Relaxed structures from a DFT study of interstitial O at the Si core of the Frank partial of vacancy type in SiC (P63mc)

They can include metastable forms and reference structures, such as a clean host or a free molecule. Learned potentials proposed many of the starting structures, and made any amorphous part.

The defect in the dipole's cell (C360OSi360), relaxed in r2SCAN:
721
Lattice="15.9459 -19.0004 0.0069 16.0182 19.0004 0.1043 0 0 12.3107" pbc="T T T"
C 15.937 -9.074 0.032
Si 19.474 -8.432 0.05
C 21.253 -8.994 0.053
Si 24.798 -8.037 0.066
C 14.195 -6.489 0.05
C 19.482 -6.544 0.073
Si 15.981 -5.93 0.069
Si 21.237 -5.862 0.076
C 16.028 -4.06 0.105
C 21.253 -3.996 0.096
C 10.708 -3.71 0.067
Si 17.791 -3.438 0.109
Si 12.546 -3.338 0.104
C 17.864 -1.565 0.146
Si 21.353 -0.911 0.149
C 8.985 2.865 0.119
Si 21.244 3.989 0.144
Si 16.02 4.059 0.148
C 10.686 5.606 0.116
Si 7.118 5.748 0.066
C 21.273 5.85 0.105
C 16.004 5.933 0.121
Si 12.454 6.377 0.119
Si 17.764 6.575 0.112
C 7.128 7.656 0.065
C 12.467 8.255 0.097
C 17.766 8.466 0.089
Si 10.659 8.684 0.087
Si 15.989 9.08 0.09
C 10.663 10.566 0.067
C 12.686 -1.512 0.187
Si 10.976 -0.871 0.236
Si 16.123 -0.936 0.158
C 16.104 0.929 0.184
Si 14.373 1.551 0.203
Si 19.524 1.553 0.213
C 14.283 3.411 0.16
C 19.485 3.424 0.153
Si 10.728 3.747 0.153
C 11.035 0.918 0.294
C 21.26 0.918 0.294
Si 9.217 1.024 0.397
Si 6.357 0.23 1.222
C 4.497 -0.358 1.343
C 25.279 0.45 1.349
C 7.999 -3.32 1.406
C 2.633 -2.903 1.443
Si 4.46 -2.307 1.417
Si 0.804 0.323 1.42
C 16.793 -16.753 1.467
C 18.622 -14.199 1.519
C 13.237 -14.04 1.501
Si 15.036 -13.488 1.513
Si 20.409 -13.516 1.548
C 15.044 -11.57 1.543
C 9.731 -11.105 1.518
Si 13.287 -10.824 1.537
C 7.945 -8.392 1.502
Si 11.514 -8.151 1.539
C 6.166 -5.677 1.476
Si 7.971 -5.227 1.462
Si 24.227 -1.1 1.546
C 30.918 -0.307 1.53
Si 27.209 0.523 1.481
C 6.35 2.285 1.479
Si 2.671 2.879 1.468
C 20.403 -11.586 1.574
Si 18.61 -10.994 1.562
C 18.6 -9.094 1.582
C 13.266 -8.932 1.555
C 23.925 -8.744 1.603
Si 16.831 -8.455 1.577
Si 22.119 -8.302 1.598
C 16.844 -6.566 1.604
C 22.119 -6.433 1.613
C 11.519 -6.268 1.557
Si 18.61 -5.935 1.615
Si 13.339 -5.833 1.592
Si 23.866 -5.704 1.606
C 18.644 -4.061 1.643
C 13.396 -3.984 1.638
C 23.844 -3.883 1.606
Si 15.179 -3.418 1.649
Si 20.395 -3.402 1.643
Si 9.816 -3.013 1.609
Si 25.5 -2.971 1.598
C 29.12 -2.937 1.564
C 27.374 2.515 1.566
Si 29.197 3.024 1.577
Si 8.036 3.309 1.632
Si 23.877 3.784 1.587
C 8.029 5.22 1.618
C 23.933 5.634 1.594
Si 25.754 5.995 1.603
Si 9.775 6.1 1.647
Si 20.408 6.514 1.637
C 9.797 7.984 1.629
Si 7.982 8.377 1.606
C 15.121 8.425 1.633
C 20.415 8.394 1.619
Si 23.994 8.717 1.61
Si 13.327 8.944 1.631
Si 18.653 9.079 1.624
C 13.319 10.843 1.608
C 18.642 10.976 1.606
Si 11.511 11.302 1.603
Si 22.203 11.413 1.602
Si 16.859 11.634 1.603
C 11.498 13.217 1.592
C 16.844 13.555 1.582
Si 13.222 14.087 1.581
Si 18.642 14.172 1.575
Si 14.983 16.753 1.552
C 15.271 -1.554 1.696
C 20.482 -1.541 1.68
Si 13.544 -0.916 1.723
Si 18.719 -0.937 1.688
C 18.654 0.927 1.725
Si 16.928 1.564 1.718
C 11.672 3.322 1.704
C 16.88 3.441 1.69
C 22.085 3.362 1.69
Si 13.402 3.992 1.695
Si 18.624 4.063 1.681
C 13.367 5.843 1.662
C 18.633 5.937 1.653
Si 15.12 6.539 1.656
C 9.947 -1.181 1.804
C 13.557 0.927 1.754
Si 11.819 1.507 1.806
Si 22.161 1.514 1.87
C 8.761 -0.07 2.045
C 7.281 -0.561 2.611
Si 7.181 -2.512 2.9
Si 3.573 0.305 2.916
Si 24.537 1.238 2.862
C 14.059 -16.691 3.003
Si 15.886 -16.096 3.012
C 15.921 -14.171 3.047
Si 12.385 -13.301 3.045
Si 8.847 -7.853 3.04
C 8.833 -5.953 3.019
Si 5.314 -4.949 3.007
C 5.348 -3.005 2.967
C 1.729 -0.325 2.952
C 28.129 -0.277 3.024
C 3.592 2.238 2.999
Si 5.407 2.909 3.026
Si 17.719 -13.554 3.062
C 17.72 -11.635 3.094
C 12.384 -11.387 3.071
Si 15.946 -10.967 3.087
Si 21.266 -10.882 3.122
Si 10.636 -10.575 3.061
C 15.937 -9.072 3.109
C 21.253 -8.994 3.13
C 10.6 -8.683 3.072
Si 14.179 -8.366 3.101
Si 19.475 -8.431 3.127
Si 24.799 -8.036 3.142
C 14.196 -6.488 3.128
C 24.802 -6.166 3.141
Si 15.982 -5.929 3.146
Si 10.661 -5.574 3.095
Si 26.524 -5.26 3.138
C 10.708 -3.71 3.145
Si 22.993 -3.302 3.146
C 26.499 -3.328 3.133
Si 28.177 -2.335 3.099
C 23.155 -1.396 3.123
Si 29.996 0.353 3.063
C 24.7 3.065 3.108
Si 26.554 3.314 3.119
C 5.386 4.873 3.08
C 26.602 5.238 3.137
Si 7.118 5.749 3.144
Si 23.071 6.319 3.142
C 7.128 7.656 3.143
C 23.076 8.196 3.147
C 10.663 10.566 3.144
C 21.305 10.844 3.143
C 15.975 10.982 3.147
Si 14.175 11.553 3.143
Si 19.539 11.586 3.141
C 14.151 13.494 3.123
C 19.53 13.505 3.119
Si 15.932 14.187 3.118
C 15.911 16.116 3.095
Si 17.734 16.75 3.083
C 19.482 -6.542 3.15
Si 21.237 -5.86 3.155
C 16.029 -4.058 3.183
C 21.254 -3.991 3.174
Si 17.792 -3.436 3.188
Si 12.547 -3.337 3.181
C 17.866 -1.561 3.226
Si 16.124 -0.934 3.237
Si 21.343 -0.907 3.225
C 8.986 2.865 3.196
C 14.283 3.411 3.238
C 19.467 3.431 3.224
Si 10.728 3.747 3.231
Si 21.223 4.01 3.207
Si 16.02 4.059 3.227
C 10.686 5.606 3.193
C 16.004 5.932 3.199
C 21.265 5.862 3.178
Si 12.454 6.377 3.196
Si 17.764 6.575 3.19
C 12.467 8.255 3.174
C 17.766 8.466 3.167
Si 10.659 8.684 3.165
Si 21.321 8.954 3.155
Si 15.989 9.08 3.168
C 12.687 -1.512 3.264
Si 10.976 -0.871 3.313
C 16.108 0.932 3.265
C 21.185 0.927 3.327
Si 14.375 1.551 3.283
Si 19.469 1.559 3.26
C 11.037 0.918 3.371
Si 9.218 1.024 3.475
Si 6.357 0.23 4.3
C 4.497 -0.358 4.421
C 25.45 0.408 4.413
C 16.793 -16.752 4.546
Si 7.971 -5.226 4.539
C 7.999 -3.32 4.484
C 2.632 -2.903 4.521
Si 4.46 -2.307 4.495
Si 0.803 0.324 4.502
Si 27.296 0.508 4.543
Si 2.671 2.879 4.546
C 18.623 -14.198 4.597
C 13.245 -14.032 4.578
Si 15.041 -13.484 4.59
Si 20.41 -13.516 4.625
C 15.047 -11.567 4.62
C 9.726 -11.11 4.596
Si 18.61 -10.994 4.64
Si 13.289 -10.823 4.613
C 13.267 -8.931 4.632
C 7.945 -8.392 4.579
Si 11.514 -8.15 4.616
C 11.519 -6.268 4.634
C 6.166 -5.677 4.553
C 29.122 -2.936 4.645
Si 24.233 -1.07 4.638
C 30.915 -0.306 4.614
C 6.35 2.286 4.557
C 27.403 2.525 4.643
Si 14.983 16.754 4.632
C 20.404 -11.586 4.652
C 18.6 -9.094 4.659
C 23.925 -8.745 4.68
Si 16.831 -8.455 4.655
Si 22.119 -8.303 4.675
C 16.844 -6.565 4.682
C 22.118 -6.435 4.69
Si 18.61 -5.934 4.693
Si 13.339 -5.833 4.669
Si 23.866 -5.708 4.68
C 18.645 -4.06 4.721
C 13.396 -3.984 4.716
C 23.842 -3.891 4.681
Si 15.18 -3.417 4.727
Si 20.396 -3.4 4.722
Si 9.816 -3.013 4.687
Si 25.488 -2.964 4.672
Si 29.213 3.033 4.653
Si 8.037 3.309 4.709
Si 23.863 3.76 4.66
C 8.029 5.22 4.696
C 23.924 5.616 4.671
C 13.367 5.843 4.74
C 18.633 5.936 4.734
Si 25.748 5.99 4.678
Si 9.776 6.099 4.724
Si 15.12 6.539 4.735
Si 20.407 6.513 4.719
C 9.797 7.983 4.706
Si 7.982 8.377 4.684
C 15.121 8.424 4.711
C 20.415 8.393 4.699
Si 23.993 8.718 4.686
Si 13.328 8.943 4.709
Si 18.653 9.079 4.702
C 13.319 10.843 4.686
C 18.642 10.976 4.684
Si 11.511 11.302 4.68
Si 22.203 11.413 4.679
Si 16.859 11.634 4.681
C 11.499 13.217 4.668
C 16.844 13.555 4.66
Si 13.222 14.088 4.659
Si 18.641 14.173 4.653
C 15.272 -1.553 4.775
C 20.483 -1.537 4.76
Si 13.544 -0.915 4.801
Si 18.721 -0.932 4.77
C 13.558 0.927 4.833
C 18.667 0.936 4.82
Si 16.932 1.565 4.805
C 11.673 3.322 4.782
C 16.879 3.442 4.771
C 22.045 3.383 4.758
Si 13.402 3.992 4.773
Si 18.622 4.062 4.765
C 9.947 -1.181 4.881
Si 11.82 1.507 4.885
Si 21.853 1.581 4.895
C 8.762 -0.07 5.123
O 23.323 0.971 5.112
C 7.282 -0.561 5.688
Si 24.749 1.256 5.914
C 5.348 -3.005 6.044
Si 7.181 -2.512 5.977
C 1.728 -0.325 6.032
Si 3.572 0.306 5.994
C 14.059 -16.69 6.084
Si 15.886 -16.096 6.092
C 15.921 -14.17 6.125
Si 17.719 -13.553 6.14
Si 12.392 -13.294 6.121
C 12.386 -11.383 6.148
Si 10.637 -10.575 6.137
C 10.6 -8.683 6.148
Si 8.847 -7.853 6.117
C 8.833 -5.953 6.096
Si 5.314 -4.949 6.085
C 28.113 -0.274 6.128
C 3.592 2.238 6.077
Si 5.407 2.909 6.104
C 17.721 -11.634 6.171
Si 15.946 -10.967 6.165
Si 21.266 -10.883 6.2
C 15.937 -9.072 6.187
C 21.253 -8.994 6.208
Si 14.179 -8.366 6.179
Si 19.474 -8.432 6.205
Si 24.799 -8.038 6.219
C 14.196 -6.488 6.206
C 19.481 -6.544 6.228
C 24.802 -6.167 6.218
Si 15.982 -5.929 6.224
Si 21.236 -5.863 6.232
Si 10.661 -5.574 6.172
Si 26.523 -5.261 6.212
C 10.708 -3.71 6.222
Si 22.993 -3.319 6.225
C 26.499 -3.331 6.206
Si 28.173 -2.336 6.18
C 23.15 -1.441 6.206
Si 29.991 0.354 6.156
C 24.72 3.065 6.175
Si 26.576 3.34 6.19
C 5.386 4.873 6.157
C 26.61 5.25 6.214
Si 7.118 5.749 6.222
Si 23.072 6.32 6.218
C 7.128 7.656 6.22
C 23.076 8.197 6.223
C 17.766 8.466 6.246
Si 10.659 8.684 6.242
Si 21.32 8.954 6.234
Si 15.989 9.08 6.246
C 10.664 10.565 6.221
C 21.305 10.844 6.221
C 15.975 10.982 6.224
Si 14.175 11.553 6.22
Si 19.539 11.586 6.219
C 14.151 13.494 6.201
C 19.53 13.505 6.197
Si 15.932 14.187 6.196
C 15.911 16.116 6.174
Si 17.734 16.75 6.162
C 16.029 -4.058 6.26
C 21.251 -3.998 6.253
Si 17.792 -3.435 6.266
Si 12.547 -3.337 6.259
C 17.866 -1.561 6.305
C 12.687 -1.512 6.342
Si 16.125 -0.934 6.316
Si 21.354 -0.907 6.304
C 16.109 0.932 6.348
C 8.986 2.865 6.274
C 14.283 3.411 6.318
C 19.468 3.429 6.313
Si 10.728 3.747 6.309
Si 21.225 4.007 6.308
Si 16.02 4.059 6.308
C 10.686 5.606 6.271
C 16.004 5.932 6.278
C 21.267 5.859 6.264
Si 12.454 6.377 6.274
Si 17.764 6.574 6.271
C 12.467 8.255 6.252
Si 10.976 -0.871 6.391
C 11.037 0.918 6.449
Si 14.375 1.551 6.362
Si 19.471 1.557 6.397
C 21.192 0.93 6.465
Si 9.218 1.024 6.552
Si 6.357 0.23 7.378
C 4.497 -0.358 7.499
C 25.309 0.437 7.523
C 16.792 -16.752 7.625
C 6.166 -5.677 7.631
Si 7.971 -5.226 7.617
C 7.999 -3.32 7.561
C 2.632 -2.903 7.599
Si 4.46 -2.307 7.572
Si 0.802 0.324 7.582
Si 27.231 0.52 7.647
C 6.35 2.285 7.635
Si 2.671 2.879 7.625
C 18.622 -14.199 7.675
C 13.24 -14.037 7.656
Si 15.038 -13.487 7.668
Si 20.41 -13.516 7.703
C 15.045 -11.569 7.698
C 20.403 -11.586 7.73
C 9.731 -11.104 7.674
Si 18.61 -10.994 7.718
Si 13.288 -10.822 7.692
C 18.599 -9.094 7.737
C 13.267 -8.931 7.71
Si 16.831 -8.455 7.733
C 7.945 -8.391 7.656
Si 11.514 -8.15 7.693
C 11.519 -6.268 7.711
Si 13.339 -5.833 7.747
C 29.119 -2.936 7.724
Si 24.229 -1.114 7.698
C 30.913 -0.307 7.697
C 27.382 2.52 7.721
Si 29.203 3.027 7.732
Si 23.884 3.783 7.733
C 23.935 5.634 7.741
C 11.498 13.217 7.746
C 16.844 13.555 7.738
Si 13.221 14.087 7.738
Si 18.641 14.173 7.731
Si 14.982 16.753 7.711
C 23.925 -8.745 7.758
Si 22.119 -8.304 7.753
C 16.844 -6.566 7.76
C 22.119 -6.436 7.767
Si 18.61 -5.935 7.77
Si 23.869 -5.713 7.76
C 18.644 -4.061 7.799
C 13.396 -3.984 7.794
C 23.849 -3.897 7.761
Si 15.179 -3.418 7.805
Si 20.395 -3.401 7.798
Si 9.816 -3.013 7.765
Si 25.502 -2.981 7.75
C 20.483 -1.539 7.839
Si 8.036 3.309 7.787
C 22.09 3.363 7.837
Si 18.625 4.062 7.849
C 8.029 5.22 7.773
C 13.367 5.843 7.818
C 18.633 5.936 7.815
Si 25.756 5.999 7.758
Si 9.775 6.099 7.802
Si 15.12 6.539 7.813
Si 20.408 6.513 7.802
C 9.797 7.983 7.784
Si 7.982 8.377 7.761
C 15.121 8.424 7.789
C 20.415 8.393 7.778
Si 23.994 8.719 7.763
Si 13.327 8.943 7.786
Si 18.653 9.079 7.781
C 13.319 10.843 7.763
C 18.642 10.976 7.761
Si 11.511 11.301 7.758
Si 22.203 11.413 7.757
Si 16.859 11.634 7.759
C 15.271 -1.554 7.853
Si 13.544 -0.916 7.879
Si 18.721 -0.938 7.851
C 13.557 0.927 7.911
C 18.656 0.926 7.92
Si 16.929 1.564 7.893
C 11.672 3.322 7.86
C 16.881 3.441 7.852
Si 13.402 3.991 7.852
C 9.947 -1.181 7.958
Si 11.819 1.507 7.963
Si 22.145 1.517 8.02
C 8.761 -0.07 8.2
C 7.281 -0.561 8.766
Si 24.484 1.266 8.987
C 5.348 -3.005 9.122
Si 7.181 -2.512 9.055
C 1.728 -0.325 9.11
Si 3.572 0.305 9.072
C 14.051 -16.693 9.162
Si 15.882 -16.097 9.17
C 15.919 -14.172 9.203
Si 17.717 -13.555 9.218
Si 12.386 -13.3 9.2
C 17.72 -11.635 9.249
C 12.385 -11.386 9.226
Si 15.945 -10.969 9.243
Si 10.638 -10.573 9.216
C 10.601 -8.681 9.226
Si 8.847 -7.853 9.195
C 8.833 -5.953 9.174
Si 5.315 -4.949 9.162
C 28.082 -0.273 9.204
Si 29.978 0.354 9.232
C 3.591 2.238 9.155
Si 5.407 2.909 9.182
C 5.385 4.872 9.235
Si 17.734 16.749 9.24
Si 21.266 -10.883 9.278
C 15.937 -9.073 9.265
C 21.253 -8.995 9.286
Si 14.179 -8.367 9.257
Si 19.474 -8.432 9.283
Si 24.799 -8.04 9.299
C 14.195 -6.489 9.284
C 19.482 -6.544 9.306
C 24.803 -6.17 9.299
Si 15.981 -5.93 9.302
Si 21.237 -5.863 9.309
Si 10.661 -5.574 9.25
Si 26.524 -5.267 9.293
C 16.028 -4.06 9.338
C 21.253 -3.996 9.329
C 10.708 -3.71 9.3
Si 17.791 -3.438 9.344
Si 12.546 -3.338 9.336
Si 22.994 -3.316 9.295
C 26.499 -3.336 9.288
Si 28.168 -2.337 9.258
C 23.156 -1.416 9.272
C 24.702 3.084 9.252
Si 26.55 3.32 9.269
C 26.605 5.243 9.292
C 10.686 5.606 9.349
Si 7.118 5.748 9.299
C 21.274 5.849 9.338
Si 23.075 6.322 9.294
Si 17.764 6.574 9.349
C 7.128 7.656 9.298
C 23.077 8.198 9.301
C 12.467 8.255 9.33
C 17.766 8.465 9.324
Si 10.659 8.683 9.32
Si 21.322 8.955 9.311
Si 15.989 9.08 9.324
C 10.664 10.564 9.299
C 21.305 10.845 9.299
C 15.975 10.982 9.302
Si 14.175 11.553 9.298
Si 19.54 11.586 9.296
C 14.151 13.493 9.279
C 19.531 13.505 9.274
Si 15.932 14.187 9.274
C 15.91 16.115 9.252
C 17.864 -1.565 9.384
C 12.686 -1.512 9.419
Si 16.124 -0.936 9.395
Si 21.355 -0.912 9.382
C 16.105 0.929 9.43
Si 14.373 1.551 9.442
C 8.985 2.865 9.352
C 14.283 3.411 9.396
C 19.486 3.423 9.386
Si 10.728 3.747 9.386
Si 21.245 3.989 9.377
Si 16.02 4.059 9.387
C 16.004 5.932 9.356
Si 12.454 6.377 9.352
Si 10.976 -0.871 9.468
C 11.035 0.918 9.526
C 21.265 0.919 9.525
Si 19.525 1.552 9.453
Si 9.217 1.024 9.629
Si 6.357 0.229 10.455
C 7.999 -3.32 10.639
Si 4.461 -2.307 10.65
C 4.498 -0.358 10.576
C 25.261 0.457 10.585
C 16.79 -16.753 10.702
C 13.237 -14.04 10.734
Si 15.035 -13.489 10.746
C 7.945 -8.391 10.734
C 6.166 -5.676 10.709
Si 7.971 -5.227 10.695
C 2.633 -2.903 10.676
Si 0.8 0.323 10.657
Si 27.194 0.527 10.716
C 6.35 2.285 10.712
Si 2.67 2.878 10.702
C 18.621 -14.199 10.753
Si 20.409 -13.517 10.781
C 15.044 -11.57 10.776
C 20.403 -11.586 10.808
C 9.732 -11.104 10.751
Si 18.61 -10.995 10.795
Si 13.287 -10.824 10.77
C 18.599 -9.094 10.815
C 13.266 -8.932 10.788
C 23.925 -8.745 10.836
Si 16.831 -8.456 10.811
Si 22.119 -8.303 10.83
Si 11.514 -8.15 10.772
C 16.844 -6.567 10.837
C 22.119 -6.434 10.845
C 11.519 -6.268 10.789
Si 18.61 -5.936 10.848
Si 13.338 -5.834 10.825
Si 23.867 -5.708 10.837
C 23.845 -3.887 10.836
Si 9.816 -3.013 10.842
Si 25.5 -2.975 10.829
C 29.117 -2.935 10.801
Si 24.227 -1.104 10.779
C 30.906 -0.308 10.771
C 27.371 2.516 10.798
Si 29.194 3.024 10.809
Si 23.878 3.792 10.813
C 23.934 5.639 10.822
Si 25.756 5.998 10.835
Si 7.982 8.377 10.84
Si 23.995 8.718 10.842
C 13.319 10.842 10.841
C 18.643 10.976 10.839
Si 11.511 11.3 10.836
Si 22.203 11.414 10.835
Si 16.859 11.633 10.837
C 11.498 13.216 10.825
C 16.845 13.554 10.816
Si 13.221 14.087 10.815
Si 18.642 14.172 10.808
Si 14.98 16.753 10.788
C 18.645 -4.063 10.876
C 13.395 -3.985 10.871
Si 15.178 -3.419 10.883
Si 20.396 -3.402 10.876
C 15.269 -1.555 10.93
C 20.486 -1.541 10.915
Si 18.725 -0.937 10.925
Si 8.036 3.309 10.865
C 11.671 3.322 10.937
C 16.887 3.44 10.926
C 22.09 3.358 10.92
Si 13.4 3.992 10.928
Si 18.634 4.057 10.921
C 8.029 5.22 10.851
C 13.366 5.843 10.895
C 18.636 5.933 10.889
Si 9.775 6.099 10.879
Si 15.119 6.539 10.89
Si 20.412 6.508 10.875
C 9.797 7.983 10.862
C 15.121 8.425 10.867
C 20.417 8.39 10.854
Si 13.327 8.943 10.864
Si 18.654 9.078 10.857
C 9.947 -1.181 11.036
Si 13.542 -0.916 10.956
C 13.553 0.926 10.988
C 18.682 0.928 10.979
Si 11.816 1.507 11.04
Si 16.944 1.563 10.961
Si 22.159 1.511 11.107
C 8.761 -0.07 11.278
C 7.281 -0.561 11.844
Si 7.181 -2.512 12.133
Si 3.573 0.305 12.148
Si 24.48 1.267 12.077
C 14.049 -16.693 12.238
Si 15.881 -16.098 12.246
Si 5.315 -4.949 12.24
C 5.348 -3.005 12.2
C 1.73 -0.326 12.184
C 3.592 2.237 12.232
C 15.918 -14.172 12.28
Si 17.717 -13.555 12.295
Si 12.384 -13.301 12.278
C 17.719 -11.636 12.327
C 12.385 -11.387 12.304
Si 15.944 -10.969 12.32
Si 10.638 -10.574 12.294
C 10.6 -8.682 12.304
Si 14.179 -8.367 12.334
Si 8.847 -7.853 12.273
C 8.832 -5.954 12.252
Si 10.661 -5.575 12.328
Si 28.166 -2.335 12.335
C 23.152 -1.415 12.349
C 28.074 -0.273 12.272
Si 29.974 0.354 12.305
Si 5.407 2.909 12.259
C 24.698 3.086 12.334
Si 26.547 3.318 12.349
C 5.386 4.872 12.313
C 15.911 16.115 12.328
Si 17.735 16.749 12.316
Si 21.266 -10.882 12.355
C 24.801 -6.165 12.376
Si 26.523 -5.265 12.371
Si 22.992 -3.312 12.375
C 26.497 -3.334 12.365
C 26.603 5.241 12.37
Si 23.074 6.322 12.375
C 23.077 8.198 12.38
Si 21.322 8.955 12.388
C 21.305 10.845 12.376
C 15.975 10.982 12.38
Si 14.175 11.553 12.376
Si 19.54 11.586 12.374
C 14.151 13.493 12.356
C 19.531 13.505 12.352
Si 15.933 14.186 12.351
